Calculated properties

r2SCAN meta-GGA run on RuRbClF4 (Ima2, no. 46) finished: density = 3.62 g/cm³, energy above competing phases = 59 meV/atom, cohesive energy = 3.80 eV/atom
DFT (PBE) run on filled skutterudite Os4BaP12 finished: net magnetic moment = 0.00 μB per atom
r2SCAN meta-GGA run on BeMgS2 (I-42d, no. 122) finished: formation energy = -1.39 eV per atom
r2SCAN meta-GGA run on RhCoLiO4 (Imma, no. 74) finished: calculated band gap = 0.00 eV